ordered Sn0.5Ge0.5S0.5Te0.5 [#6], nanosheet, 1L | HSE06 (remark: doubtful: it includes the strain energy of another functional's geometry) | ΔE_f -0.18 eV atom⁻¹
Sr2Zn2P3 [#2], As_P defect (4-fold site), site fraction 1/12 | r2SCAN+rVV10 | calculated widest band gap in the vicinity of the Fermi level 0.473 eV | calculated occupied-unoccupied gap 0.473 eV
RbMo3Se3 [#176], (10-10) slab, d_slab = 8.0 Å | r2SCAN+D3(BJ) | work function Φ 2.89 eV
anti-CdI2-type dititanium monoxide, S_O defect, site fraction 1/9 | AM05 | density of states within about 0.4 eV of the Fermi energy 0.476 states/eV per atom
Co10Ni5Pt [#71] | PBEsol+DMFT | largest screened d-shell local moment in the paramagnetic phase 1.066 μ_B | highest instantaneous on-site magnetic moment of the d electrons 1.698 μ_B | quasiparticle mass enhancement 2.709
Ga6P5Sb [#8], neutral V_P defect (site 1 of 3), 36-atom host supercell | HSE06 | calculated widest band gap in the vicinity of the Fermi level 0.722 eV | calculated occupied-unoccupied gap 0.000 eV
CoGa2 [#11], Cd_Ga defect (11-fold site), site fraction 1/24 | HSE06 | substitution energy 1.00 eV
Sc2Ru3In [Cmmm], neutral Sc vacancy, 24-atom cell | GGA-PBEsol | density of states within about 0.4 eV of the Fermi energy 0.818 states/eV per atom
Ti4CO5 [#12] | GGA-PBEsol | volume per atom 10.7 A^3/atom
CaLa4Te5 [I4/m], P substituting for Te (next to 1 Ca and 5 La), 1 in 15 | LDA | density of states within about 0.4 eV of the Fermi energy 0.486 states/eV per atom
Ti2Pd9Ge [#123], neutral Ge_Ti defect, 48-atom host supercell | GGA-PBEsol | density of states within about 0.4 eV of the Fermi energy 0.342 states/eV per atom
Sr2TeI2 [#12] | HSE06+D3 | calculated band gap 3.62 eV